First-principles data

## YTiIr2Al (I-4m2)
PBEsol results
formation energy: -0.8 eV atom⁻¹

## Ca3SiO4Br2 (P-1)
PBEsol+D3 results
remark: doubtful: it includes the strain energy of another functional's geometry
formation energy: -3.0 eV atom⁻¹

## ordered Cu2NiSi0.5Ge0.5O5 (Cm)
r2SCAN results
formation energy: -1.4 eV atom⁻¹

## ordered Hf0.75Ti0.25S0.75Se1.25 (Pm)
r2SCAN+D3(BJ) results
formation energy: -1.6 eV atom⁻¹

## NiGeP3 (Cc)
PBEsol results
formation energy: -0.3 eV atom⁻¹

## Sr3TaN3 (Cmcm)
HSE06 results
formation energy: -1.0 eV atom⁻¹

## ZrHf2SeS5 (Cm)
rev-vdW-DF2 results
formation energy: -1.7 eV atom⁻¹

## TiCoNi2Si2 (P21/m)
r2SCAN results
formation energy: -0.6 eV atom⁻¹

## zinc indium selenide (P-42m)
LDA results
formation energy: -0.6 eV atom⁻¹

## Fr2PdH6 (Fm-3m)
PET-MAD-S 1.6 (machine-learned potential) results
formation energy: -0.2 eV atom⁻¹

## ScInAlN3 (C2/c)
rev-vdW-DF2 results
remark: doubtful: it includes the strain energy of another functional's geometry
formation energy: -1.0 eV atom⁻¹

## ordered Mg0.5Zn0.5Se (P3m1)
PET-OMat-S+D3(BJ) (machine-learned potential) results
formation energy: -0.9 eV atom⁻¹

## Ge5Si (P-62m)
SevenNet-l3i5 (machine-learned potential) results
formation energy: 0.0 eV atom⁻¹

## In2AlNAs2 (P3m1)
r2SCAN+D3(BJ)-ATM results
formation energy: -0.2 eV atom⁻¹

## ordered Lu2Zr0.5Ti1.5O7 (R-3m)
r2SCAN results
formation energy: -3.7 eV atom⁻¹

## MgScRhZn (F-43m)
BLYP results
remark: doubtful: it includes the strain energy of another functional's geometry
formation energy: -0.6 eV atom⁻¹

## Ga2PAs (R-3m)
HSE06 results
remark: doubtful: it includes the strain energy of another functional's geometry
formation energy: -0.3 eV atom⁻¹

## Y2Co2Ga (Cmmm)
PBEsol results
formation energy: -0.4 eV atom⁻¹

## ordered KHf0.25Ti0.75S2 (R-3m)
r2SCAN results
formation energy: -1.6 eV atom⁻¹

## TiVMoCo (P4mm)
r2SCAN results
formation energy: -0.1 eV atom⁻¹

## KNaSmNbO5 (P4/nmm)
r2SCAN results
remark: doubtful: it includes the strain energy of another functional's geometry
formation energy: -2.9 eV atom⁻¹

## Na3CaYS4 (P-43m)
r2SCAN results
formation energy: -1.6 eV atom⁻¹

## VCrFeSi (F-43m)
PBEsol results
formation energy: -0.4 eV atom⁻¹

## CeRu4Sn6 (I-42m)
HSE06 results
formation energy: -0.5 eV atom⁻¹